Relaxed structures from a DFT study of N on P's site at the In core of the 90° Shockley partial in InP (F-43m)

They can include metastable forms and reference structures, such as a clean host or a free molecule. Learned potentials proposed many of the starting structures, and made any amorphous part.

The defect in the dipole's cell (In288NP287, charge +1, net moment 1 μB), relaxed in r2SCAN:
576
Lattice="20.4103 -20.5032 0.021 22.9027 20.5032 -0.0398 0 0 16.707" pbc="T T T"
P 11.415 -10.671 0.022
P 28.302 -7.263 0
In 8.948 -6.375 0.016
In 30.704 -6.436 0.022
P 30.783 -3.869 0.008
P 37.696 -3.928 -0.001
P 8.849 -3.818 0.016
In 3.961 -2.985 0.008
In 1.116 0.428 0.004
In 8.213 0.408 0.048
P 36.879 2.936 -0.006
P 22.043 2.985 -0.014
N 14.968 3.157 -0.002
In 17.05 3.806 0.001
In 24.463 3.863 -0.015
P 17.385 6.363 0.007
P 24.586 6.416 -0.007
P 31.877 6.357 0.039
In 19.781 7.234 -0.005
In 34.302 7.248 -0.006
In 27.009 7.261 -0.001
P 12.65 9.8 -0.013
P 19.82 9.795 0.003
P 27.047 9.822 -0.006
In 15.043 10.634 0.032
In 22.216 10.673 -0.01
In 29.466 10.679 0.008
P 22.175 13.235 -0.015
P 29.438 13.243 -0.014
In 17.394 14.028 -0.004
In 24.58 14.095 -0.021
In 19.642 17.495 -0.031
P 3.543 -0.444 0.07
In 31.858 3.778 0.112
P 15.007 13.18 0.087
In 14.574 0.934 0.168
In 33.186 -3.088 0.288
P 33.934 -0.616 0.902
In 12.079 0.669 1.436
P 36.007 -0.629 1.743
In 13.909 3.881 1.816
P 12.758 -3.721 1.921
In 12.672 -6.301 2.027
In 15.269 -2.872 2.022
P 30.046 -0.501 2.004
P 15.882 -0.369 2.027
In 25.384 0.444 1.988
In 40.858 0.449 2.044
P 18.406 2.98 2.027
P 11.488 3.105 1.983
In 6.761 3.896 2.036
In 20.818 3.851 2.046
P 13.872 6.423 2.039
In 9.062 7.288 2.023
P 17.63 -17.506 2.091
In 20.042 -16.646 2.098
P 19.914 -14.092 2.094
P 27.085 -14.062 2.068
In 15.029 -13.268 2.099
In 22.321 -13.241 2.094
P 15.036 -10.687 2.093
P 22.286 -10.684 2.088
P 29.448 -10.675 2.076
In 31.859 -9.899 2.091
In 10.211 -9.768 2.115
In 17.461 -9.82 2.093
In 24.685 -9.821 2.089
P 31.846 -7.363 2.094
P 24.72 -7.266 2.085
P 10.232 -7.18 2.1
P 17.515 -7.249 2.093
In 19.945 -6.406 2.088
In 27.12 -6.422 2.085
P 27.225 -3.863 2.074
P 5.222 -3.82 2.107
P 20.098 -3.845 2.091
In 36.516 -3.142 2.103
In 22.524 -2.97 2.077
In 29.623 -3.043 2.093
In 7.644 -2.923 2.141
P 22.944 -0.43 2.052
In 4.791 0.43 2.134
In 18.272 0.423 2.095
P 4.4 2.975 2.074
P 25.688 2.992 2.059
In 35.543 3.719 2.081
In 28.147 3.822 2.072
P 35.505 6.317 2.069
P 20.983 6.402 2.081
P 28.234 6.389 2.081
In 30.669 7.236 2.132
In 16.249 7.279 2.081
In 23.386 7.274 2.079
P 16.247 9.817 2.114
P 23.427 9.833 2.081
P 30.702 9.818 2.096
In 18.639 10.663 2.09
In 25.838 10.693 2.08
P 18.588 13.215 2.093
P 25.808 13.255 2.072
In 20.973 14.086 2.076
In 28.224 14.122 2.077
P 20.842 16.643 2.058
In 23.229 17.512 2.051
P 22.857 20.06 2.055
In 34.226 -6.539 2.223
P 7.248 -0.382 2.256
P 33.028 2.883 2.251
P 34.167 -4.001 2.41
In 32.349 0.414 2.649
P 12.354 -0.411 3.804
In 28.826 0.424 4.038
In 37.089 0.427 3.994
P 14.918 2.988 4.032
P 13.861 -7.183 4.147
In 11.643 -2.875 4.068
P 26.439 -0.44 4.129
P 39.571 -0.437 4.059
In 14.742 0.425 4.142
P 22.03 2.994 4.136
P 7.913 3.103 4.132
In 39.293 3.839 4.133
In 24.463 3.855 4.141
In 10.296 3.968 4.081
P 10.261 6.499 4.114
In 12.674 7.251 4.13
P 24.443 16.651 4.144
In 19.641 17.526 4.135
P 21.239 -17.518 4.186
In 23.639 -16.661 4.189
P 16.277 -14.104 4.181
P 23.512 -14.107 4.182
In 25.905 -13.25 4.175
In 18.698 -13.244 4.181
P 11.419 -10.681 4.194
P 18.675 -10.682 4.177
P 25.855 -10.699 4.176
In 28.251 -9.871 4.17
In 13.833 -9.77 4.171
In 21.091 -9.832 4.177
P 21.139 -7.272 4.173
P 28.249 -7.33 4.175
In 30.662 -6.597 4.189
In 23.545 -6.405 4.172
In 16.305 -6.345 4.167
In 9.03 -6.243 4.19
P 30.641 -4.073 4.166
P 37.706 -3.904 4.204
P 16.417 -3.77 4.158
P 23.685 -3.848 4.165
P 9.072 -3.634 4.193
In 3.944 -2.989 4.187
In 18.895 -2.969 4.169
In 26.091 -2.987 4.162
P 3.569 -0.443 4.194
P 19.358 -0.438 4.217
In 1.155 0.435 4.162
In 21.787 0.441 4.166
P 29.345 2.945 4.183
P 36.851 2.971 4.151
In 17.305 3.833 4.15
P 31.873 6.35 4.244
P 17.405 6.392 4.171
P 24.599 6.416 4.16
In 34.305 7.234 4.164
In 19.797 7.253 4.17
In 27.022 7.277 4.164
P 12.653 9.797 4.159
P 19.827 9.807 4.176
P 27.073 9.846 4.163
In 15.051 10.615 4.21
In 22.222 10.679 4.17
In 29.496 10.728 4.174
P 22.177 13.236 4.164
P 29.508 13.312 4.158
In 17.396 14.042 4.187
In 24.579 14.094 4.158
In 31.842 3.77 4.333
P 15.028 13.153 4.264
In 8.365 0.582 4.381
In 32.926 -3.126 4.489
P 32.25 -0.637 5.128
In 10.879 0.614 5.589
P 30.171 -0.636 5.95
P 36.123 -0.502 6.137
In 40.827 0.435 6.15
In 13.81 3.881 6.143
P 17.52 -7.239 6.246
P 20.098 -3.847 6.249
In 29.585 -3.133 6.242
In 25.348 0.461 6.244
P 25.66 3.007 6.243
P 11.435 3.052 6.158
In 20.874 3.845 6.245
In 6.785 3.888 6.249
In 28.107 3.853 6.24
P 13.842 6.424 6.228
In 9.074 7.284 6.221
P 25.806 13.244 6.244
In 20.975 14.096 6.249
In 28.221 14.105 6.24
P 20.839 16.655 6.227
In 23.227 17.525 6.23
P 22.861 20.075 6.2
P 17.609 -17.515 6.265
In 20.029 -16.658 6.273
P 19.905 -14.099 6.273
P 27.095 -14.067 6.274
In 22.316 -13.251 6.272
In 15.07 -13.223 6.269
P 15.051 -10.655 6.255
P 22.279 -10.692 6.269
P 29.456 -10.677 6.26
In 31.867 -9.897 6.277
In 10.213 -9.772 6.281
In 17.475 -9.804 6.26
In 24.678 -9.831 6.263
P 31.851 -7.354 6.295
P 24.707 -7.277 6.264
P 10.23 -7.183 6.275
In 27.11 -6.453 6.267
In 19.95 -6.404 6.258
In 12.667 -6.306 6.255
P 27.19 -3.898 6.262
P 5.212 -3.843 6.264
P 12.737 -3.716 6.252
In 36.508 -3.051 6.275
In 22.523 -2.975 6.253
In 7.624 -2.931 6.26
In 15.24 -2.93 6.286
P 7.05 -0.432 6.348
P 22.938 -0.434 6.257
In 4.665 0.429 6.317
In 18.137 0.435 6.288
P 4.411 2.985 6.26
P 18.461 2.979 6.25
In 35.635 3.842 6.28
P 20.991 6.402 6.256
P 28.221 6.413 6.261
P 35.554 6.403 6.255
In 16.238 7.253 6.259
In 23.396 7.269 6.25
In 30.654 7.263 6.306
P 16.244 9.799 6.295
P 23.431 9.828 6.256
P 30.696 9.838 6.27
In 18.637 10.652 6.264
In 25.843 10.683 6.252
P 18.596 13.202 6.266
In 34.238 -6.531 6.367
P 15.663 -0.385 6.368
P 33.212 2.939 6.433
P 34.191 -3.988 6.485
In 33.842 0.462 6.822
P 10.726 -0.409 8.026
In 29.121 0.435 8.191
In 37.362 0.403 8.17
In 25.905 -13.206 8.349
P 13.889 -7.23 8.323
In 16.329 -6.395 8.347
P 16.472 -3.835 8.343
P 23.688 -3.835 8.346
In 18.924 -2.992 8.346
In 26.097 -2.96 8.341
In 11.294 -2.922 8.261
P 19.345 -0.454 8.339
P 39.751 -0.452 8.282
P 26.631 -0.43 8.259
In 21.756 0.443 8.328
P 36.879 2.936 8.347
P 7.958 2.991 8.33
P 22.051 2.991 8.34
P 29.37 2.977 8.311
P 14.93 3.148 8.332
In 10.308 3.911 8.263
In 17.35 3.892 8.341
In 24.472 3.866 8.339
In 39.295 3.854 8.326
P 10.264 6.448 8.305
P 24.59 6.421 8.347
In 12.665 7.247 8.325
In 34.3 7.247 8.347
In 19.822 7.277 8.347
P 12.656 9.785 8.34
P 27.052 9.828 8.348
In 22.233 10.692 8.344
P 22.185 13.25 8.338
P 29.446 13.253 8.339
In 17.394 14.027 8.349
In 24.59 14.105 8.333
P 24.463 16.662 8.316
In 19.642 17.495 8.323
P 21.24 -17.516 8.36
In 23.642 -16.657 8.368
P 16.28 -14.09 8.362
P 23.521 -14.099 8.359
In 18.699 -13.23 8.361
P 11.412 -10.671 8.375
P 18.669 -10.665 8.357
P 25.88 -10.657 8.35
In 13.838 -9.803 8.35
In 21.088 -9.822 8.355
In 28.285 -9.824 8.35
P 21.133 -7.261 8.353
P 28.307 -7.271 8.355
In 30.711 -6.451 8.377
In 8.958 -6.365 8.367
In 23.544 -6.398 8.351
P 30.786 -3.881 8.362
P 37.695 -3.929 8.352
P 8.869 -3.801 8.366
In 3.972 -2.978 8.362
P 3.556 -0.438 8.427
In 1.125 0.431 8.359
In 8.272 0.431 8.399
P 17.424 6.435 8.355
P 31.874 6.358 8.392
In 27.012 7.266 8.353
P 19.837 9.828 8.356
In 15.047 10.628 8.384
In 29.471 10.686 8.361
P 15.008 13.175 8.441
In 14.644 0.64 8.481
In 31.853 3.778 8.466
In 33.186 -3.092 8.642
P 33.933 -0.619 9.256
In 11.944 0.617 9.99
P 36.007 -0.631 10.097
P 12.741 -3.738 10.29
In 25.376 0.447 10.343
P 17.632 -17.505 10.442
In 20.044 -16.645 10.447
P 19.915 -14.09 10.445
P 27.095 -14.061 10.426
In 22.323 -13.241 10.444
P 15.033 -10.684 10.446
P 22.286 -10.684 10.439
P 29.457 -10.688 10.436
In 24.686 -9.823 10.439
P 24.721 -7.268 10.435
In 19.941 -6.405 10.444
In 27.121 -6.423 10.435
In 12.666 -6.322 10.384
P 27.226 -3.865 10.425
P 20.09 -3.843 10.448
In 15.252 -2.953 10.412
In 22.518 -2.968 10.431
In 29.624 -3.046 10.442
P 30.048 -0.503 10.355
P 22.932 -0.426 10.409
In 18.24 0.439 10.433
In 40.856 0.449 10.394
P 4.425 2.979 10.433
P 18.474 2.987 10.431
P 25.678 2.995 10.424
P 11.429 3.074 10.386
In 35.541 3.719 10.433
In 28.141 3.822 10.429
In 6.79 3.899 10.408
In 20.879 3.856 10.433
P 35.504 6.317 10.422
P 20.992 6.411 10.438
P 28.23 6.389 10.436
P 13.844 6.481 10.445
In 9.077 7.275 10.395
In 23.395 7.281 10.437
P 23.433 9.839 10.435
In 18.637 10.665 10.446
In 25.845 10.698 10.435
P 18.588 13.216 10.447
P 25.815 13.261 10.425
In 20.974 14.087 10.43
In 28.231 14.128 10.431
P 20.842 16.644 10.411
In 23.23 17.513 10.403
P 22.854 20.06 10.401
In 15.028 -13.266 10.451
In 31.872 -9.922 10.455
In 10.208 -9.772 10.469
In 17.458 -9.814 10.45
P 31.852 -7.381 10.451
P 10.225 -7.184 10.456
P 17.508 -7.241 10.457
P 5.233 -3.812 10.461
In 36.516 -3.144 10.456
In 7.655 -2.913 10.493
P 15.828 -0.437 10.463
In 4.819 0.433 10.485
In 13.796 3.96 10.48
In 30.667 7.234 10.486
In 16.252 7.268 10.452
P 16.247 9.81 10.469
P 30.699 9.817 10.45
In 34.227 -6.544 10.576
P 7.291 -0.367 10.603
P 33.026 2.883 10.602
P 34.167 -4.005 10.763
In 32.35 0.413 11.002
P 12.37 -0.457 12.276
In 37.089 0.427 12.346
P 39.57 -0.438 12.411
In 28.827 0.423 12.388
P 21.238 -17.518 12.534
In 23.638 -16.661 12.538
P 16.276 -14.104 12.533
P 23.511 -14.107 12.533
In 18.697 -13.244 12.532
In 25.904 -13.25 12.528
P 11.418 -10.681 12.548
P 18.675 -10.682 12.529
P 25.855 -10.699 12.527
In 28.25 -9.871 12.521
In 13.832 -9.771 12.527
In 21.091 -9.832 12.528
P 21.139 -7.273 12.524
P 28.249 -7.33 12.525
P 13.859 -7.183 12.508
In 30.662 -6.597 12.538
In 23.545 -6.406 12.521
In 16.302 -6.342 12.542
P 30.642 -4.074 12.517
P 23.685 -3.849 12.514
In 3.944 -2.989 12.538
In 18.889 -2.967 12.529
In 26.091 -2.988 12.511
In 11.627 -2.926 12.452
P 3.565 -0.443 12.528
P 26.44 -0.441 12.478
In 1.152 0.434 12.505
In 21.762 0.441 12.517
P 29.344 2.944 12.536
P 22.022 2.993 12.541
P 36.85 2.971 12.502
P 7.923 3.112 12.521
In 17.305 3.837 12.523
In 39.292 3.839 12.483
In 10.32 3.942 12.542
In 24.458 3.853 12.517
P 17.401 6.394 12.542
P 24.596 6.415 12.52
P 10.27 6.477 12.491
In 34.305 7.233 12.518
In 19.795 7.253 12.526
In 27.019 7.274 12.521
P 12.653 9.791 12.545
P 19.826 9.807 12.53
P 27.071 9.844 12.52
In 22.221 10.678 12.524
In 29.494 10.725 12.53
P 22.176 13.236 12.517
P 29.504 13.308 12.514
In 17.395 14.041 12.543
In 24.578 14.094 12.511
P 24.444 16.65 12.496
In 19.641 17.525 12.487
In 9.025 -6.252 12.55
P 37.706 -3.906 12.558
P 16.408 -3.763 12.561
P 9.058 -3.642 12.556
P 19.32 -0.429 12.563
In 14.743 0.448 12.584
P 14.911 3.004 12.583
P 31.873 6.349 12.597
In 12.676 7.245 12.565
In 15.051 10.611 12.567
P 15.027 13.149 12.619
In 31.842 3.77 12.686
In 32.927 -3.126 12.841
In 8.38 0.591 12.754
P 32.251 -0.637 13.48
In 10.862 0.595 14.037
P 30.171 -0.635 14.3
P 36.125 -0.502 14.491
In 40.827 0.433 14.501
P 22.861 20.074 14.547
P 17.605 -17.517 14.615
In 20.025 -16.66 14.621
P 19.903 -14.102 14.623
P 27.085 -14.065 14.631
In 22.312 -13.252 14.622
In 15.071 -13.224 14.622
P 15.052 -10.657 14.61
P 22.277 -10.693 14.62
P 29.449 -10.674 14.613
In 31.855 -9.878 14.64
In 10.213 -9.773 14.636
In 17.477 -9.808 14.615
In 24.676 -9.831 14.613
P 24.707 -7.277 14.614
P 10.231 -7.184 14.634
P 17.526 -7.245 14.606
In 27.109 -6.451 14.616
In 19.953 -6.404 14.61
In 12.671 -6.305 14.62
P 27.19 -3.897 14.612
P 5.201 -3.849 14.618
P 20.103 -3.847 14.6
P 12.739 -3.715 14.633
In 29.584 -3.13 14.591
In 22.528 -2.978 14.604
In 36.508 -3.05 14.629
In 7.61 -2.928 14.624
P 22.935 -0.438 14.598
In 25.346 0.458 14.591
P 4.391 2.981 14.614
P 11.522 3.021 14.59
P 25.666 3.002 14.605
In 20.808 3.84 14.635
In 35.636 3.842 14.633
In 6.76 3.889 14.618
In 28.111 3.851 14.596
P 13.86 6.354 14.643
P 20.977 6.395 14.614
P 28.222 6.41 14.616
P 35.555 6.403 14.608
In 9.064 7.287 14.581
In 16.229 7.253 14.64
In 23.384 7.261 14.608
P 23.423 9.821 14.61
P 30.696 9.836 14.624
In 18.635 10.646 14.621
In 25.836 10.677 14.608
P 18.594 13.197 14.621
P 25.799 13.238 14.598
In 20.973 14.093 14.603
In 28.213 14.1 14.596
P 20.837 16.652 14.58
In 23.226 17.522 14.581
P 31.847 -7.34 14.651
In 34.237 -6.529 14.72
In 15.228 -2.858 14.684
P 7.016 -0.434 14.682
In 4.641 0.424 14.659
In 18.121 0.439 14.656
P 18.378 2.987 14.663
In 30.655 7.261 14.661
P 16.241 9.796 14.653
P 34.191 -3.986 14.838
P 15.649 -0.298 14.817
P 33.214 2.939 14.785
In 13.95 3.788 14.847
In 33.844 0.463 15.175
P 10.61 -0.442 16.399
In 29.122 0.433 16.543
In 37.365 0.403 16.524
In 11.265 -2.918 16.624
P 39.754 -0.451 16.636
P 26.632 -0.433 16.607
In 10.286 3.907 16.625
P 21.224 -17.52 16.713
In 23.621 -16.657 16.718
P 16.281 -14.092 16.716
P 23.512 -14.099 16.712
In 18.701 -13.235 16.715
In 25.894 -13.201 16.703
P 18.673 -10.672 16.709
P 25.873 -10.653 16.703
In 13.841 -9.804 16.705
In 21.09 -9.824 16.708
In 28.275 -9.816 16.699
P 21.137 -7.262 16.705
P 13.895 -7.231 16.681
In 16.33 -6.386 16.699
In 23.547 -6.4 16.704
P 16.485 -3.827 16.692
P 23.692 -3.837 16.697
In 18.935 -2.984 16.697
In 26.1 -2.962 16.693
P 19.366 -0.453 16.688
In 21.766 0.436 16.676
P 7.94 2.98 16.681
P 29.378 2.975 16.664
In 39.296 3.852 16.679
P 10.259 6.452 16.653
In 12.661 7.266 16.683
P 24.453 16.654 16.67
